Simulation summary

Within PBEsol, CsBeP (P4/nmm) is found to have a lowest optical phonon at the zone centre (negative if imaginary) of 56.35 cm⁻¹.
Within PET-OMat-S (machine-learned potential), CdO (Fm-3m) (+2.4% biaxial strain in the (001) plane, other dimensions held) is found to have a lowest optical phonon at the zone centre (negative if imaginary) of 170.1 cm⁻¹.
K2CdSiTe4 (I-42m) was studied in PBEsol, where its lowest optical phonon at the zone centre (negative if imaginary) equals 40.00 cm⁻¹.
Within r2SCAN, Cd8S6SeTe (R3m) (+2% uniaxial strain along [0001], other dimensions held) is found to have a lowest optical phonon at the zone centre (negative if imaginary) of 17.73 cm⁻¹.
InAlSb2 (P-4m2) (-0.8% biaxial strain in the (001) plane) was studied in HSE06, where its lowest optical phonon at the zone centre (negative if imaginary) equals 40.49 cm⁻¹.
InGa₃P₂As₂ (R3m) (applied [0001]–[11̄00] shear of +2.25%) was studied in GFN1-xTB (tight binding), where its lowest optical phonon at the zone centre (negative if imaginary) equals 32.27 cm⁻¹.
LaCuS₂ (lanthanum copper sulfide) (P3m1) (applied [0001]–[11̄00] shear of +1.5%) was studied in PBEsol, where its lowest optical phonon at the zone centre (negative if imaginary) equals 73.23 cm⁻¹.
Sn₃GeO₈ (P4̄m2) (at a pressure of 10 GPa) was studied in r2SCAN, where its lowest optical phonon at the zone centre (negative if imaginary) equals 46.00 cm⁻¹, its mean electronic relative permittivity equals 3.649, its long-wavelength refractive index (mean over directions) equals 1.910 and its birefringence (extraordinary less ordinary index) equals 0.019.
Cd4Hg2Se2TeS3 (C2) was studied in Stillinger-Weber (force field), where its lowest optical phonon at the zone centre (negative if imaginary) equals 68.11 cm⁻¹.
MgGa2HfO6 (R3) (+2.4% uniaxial strain along [11-20], other dimensions held) was studied in r2SCAN, where its lowest optical phonon at the zone centre (negative if imaginary) equals 135.9 cm⁻¹, its mean electronic relative permittivity equals 3.977 and its long-wavelength refractive index (mean over directions) equals 1.994.
Within HSE06, Y₂CrN (yttrium chromium nitride) (R3̄m) ((0001) plane strained biaxially by +1.5%) is found to have a lowest optical phonon at the zone centre (negative if imaginary) of 70.83 cm⁻¹.
Within PBEsol, IrAlO4 (Cmmm) is found to have a lowest optical phonon at the zone centre (negative if imaginary) of 165.5 cm⁻¹, an electron-phonon coupling constant λ of 0.131 and an electrons' mean free path at 300 K of 12.23 nm.
TaCu3 (Pm-3m) was studied in SevenNet-0 (machine-learned potential), where its lowest optical phonon at the zone centre (negative if imaginary) equals 134.3 cm⁻¹.
Within PET-OMAD-S (machine-learned potential), Mg₂SeTe (P3m1) (at a pressure of 6 GPa) is found to have a lowest optical phonon at the zone centre (negative if imaginary) of 24.96 cm⁻¹.
Within r2SCAN, the Sr-La-Ag-Ga compound SrLaAg₂Ga₂ (P3̄m1) (+2.4% [112̄0] uniaxial strain) is found to have a lowest optical phonon at the zone centre (negative if imaginary) of 67.03 cm⁻¹.
Within PET-OMAD-S (machine-learned potential), the Sc-Pt-Al compound Sc₆PtAl₂ (P6̄2m) (at the lattice parameters of Hf₆PtAl₂) is found to have a lowest optical phonon at the zone centre (negative if imaginary) of 88.04 cm⁻¹.